First-principles data

BS in Fmm2, no. 42 / RPA@r2SCAN / heat of formation -0.6 eV atom⁻¹
Sn2BaS3 in I4/mmm, no. 139 / DFT (r2SCAN) / heat of formation -1.0 eV atom⁻¹
ZrHfSe2Te2 in P-3m1, no. 164 / DFT-LDA (remark: doubtful: it includes the strain energy of another functional's geometry) / heat of formation -1.1 eV atom⁻¹
Sn4AuPd in P4/mmm, no. 123 / MACE-MPA-0 (machine-learned potential) / heat of formation -0.3 eV atom⁻¹
InAl3Ni2 in Pn-3m, no. 224 / MS2 (remark: doubtful: it includes the strain energy of another functional's geometry) / heat of formation -0.3 eV atom⁻¹
Au4Rh4Pt in I4/mmm, no. 139 / PET-OMat-S (machine-learned potential) / heat of formation 0.2 eV atom⁻¹
RuCaSr2O6 in I4/m, no. 87 / DFT (r2SCAN) / heat of formation -2.4 eV atom⁻¹
SnGa2Sr3Si in Imm2, no. 44 / DFT (PBEsol) / heat of formation -0.6 eV atom⁻¹
Y3SbS2 in Immm / DFT (PBEsol) / heat of formation -1.8 eV atom⁻¹
BaSrTiSe4 in P21/m / DFT (r2SCAN) / heat of formation -1.9 eV atom⁻¹
Zn2MgS3 in P31m, no. 157 / DFT (r2SCAN) / heat of formation -1.2 eV atom⁻¹
Zn2KRbP2 in P-3m1, no. 164 / SevenNet-0 (machine-learned potential) / heat of formation -0.5 eV atom⁻¹
IrTaSi in F-43m, no. 216 / WC (remark: doubtful: it includes the strain energy of another functional's geometry) / heat of formation -0.7 eV atom⁻¹
Ba5SeS3Te in Cm / DFT (r2SCAN) / heat of formation -2.3 eV atom⁻¹
Ag3TaS3Te in R3m / DFT (r2SCAN) / heat of formation -0.5 eV atom⁻¹
Nb3C2 in P4/mbm, no. 127 / MACE-MPA-0 (machine-learned potential) / heat of formation -0.2 eV atom⁻¹